HSE predicts that the silver 3d5/2 core state in chalcopyrite silver aluminum sulfide has a BE relative to the VBM of 364.63 eV.
HSE gives the tellurium 3d5/2 core state in orthorhombic BaTeS3 in Pnma a BE relative to the VBM of 570.88 eV.
r²SCAN predicts that the strontium 3d core state in brownmillerite Sr2In2O5 in Ima2 (reference: strontium, in space group 225) has a BE relative to the VBM of 132.02 eV, a XPS binding energy shift of -2.18 eV, an initial-state component of the XPS chemical shift of -3.90 eV and a final-state part of the XPS binding energy shift of 1.71 eV.
r²SCAN predicts that the oxygen 1s core state in orthorhombic gallium vanadate (GaVO4) in Cmcm (reference: IrO2, in space group 136) has a BE relative to the VBM of 528.18 eV, a XPS binding energy shift of -1.82 eV, an initial-state component of the XPS chemical shift of -3.16 eV and a final-state part of the XPS binding energy shift of 1.34 eV.
r²SCAN predicts that the molybdenum 3d core state in tetragonal vanadyl molybdate (VMoO5) in P4/n (reference: molybdenum, in space group 229) has a BE relative to the VBM of 231.05 eV, a XPS binding energy shift of 3.15 eV, an initial-state component of the XPS chemical shift of 1.84 eV and a final-state part of the XPS binding energy shift of 1.31 eV.
r²SCAN predicts that the oxygen 1s core state in tetragonal BaLa2PtO5 in P4/mbm (reference: IrO2, in space group 136) has a BE relative to the VBM of 528.86 eV, a XPS binding energy shift of -1.14 eV, an initial-state component of the XPS chemical shift of -2.21 eV and a final-state part of the XPS binding energy shift of 1.07 eV.
r²SCAN predicts that the tellurium 3d core state in hexagonal GST (reference: NiTe2, in space group 164) has a BE relative to the VBM of 572.62 eV, a XPS binding energy shift of 0.00 eV, an initial-state component of the XPS chemical shift of -0.28 eV and a final-state part of the XPS binding energy shift of 0.28 eV.
r²SCAN+U gives the barium 3d5/2 core state in tetragonal Ba5Y8Mn4O21 in I4/m a BE relative to the VBM of 778.64 eV.
HSE gives the Si 2p3/2 core level of BaCa2MgSi2O8 in P-3 a BE relative to the VBM of 98.06 eV.
r²SCAN predicts that the S 2p core level of MgS in F-43m (reference: 2H-TaS2, in space group 194) has a BE relative to the VBM of 159.88 eV, a XPS binding energy shift of -0.93 eV, an initial-state component of the XPS chemical shift of -2.26 eV and a final-state part of the XPS binding energy shift of 1.32 eV.
r²SCAN predicts that the scandium 2p core state in pyrochlore-type scandium disilicate (reference: scandium, in space group 194) has a BE relative to the VBM of 399.37 eV, a XPS binding energy shift of 1.07 eV, an initial-state component of the XPS chemical shift of -1.45 eV and a final-state part of the XPS binding energy shift of 2.51 eV.
HSE gives the Co 2p3/2 core level of BaCoOS in Cmcm a BE relative to the VBM of 776.98 eV.
r²SCAN gives the Mg 2p core level of MgZn7Se8 in F-43m (reference: magnesium, in space group 194) a BE relative to the VBM of 49.30 eV, a XPS binding energy shift of -0.20 eV, an initial-state component of the XPS chemical shift of -1.38 eV and a final-state part of the XPS binding energy shift of 1.18 eV.
HSE gives the Mg 2p3/2 core level of orthorhombic MgSiN2 in Pna21 a BE relative to the VBM of 47.59 eV.
r²SCAN gives the calcium 2p core state in nordenskiöldine (CaSn(BO3)2) (reference: calcium, in space group 225) a BE relative to the VBM of 344.28 eV, a XPS binding energy shift of -1.92 eV, an initial-state component of the XPS chemical shift of -5.05 eV and a final-state part of the XPS binding energy shift of 3.13 eV.
HSE predicts that the strontium 3d5/2 core state in Sr-celsian (strontium aluminosilicate) in C2/c has a BE relative to the VBM of 130.14 eV.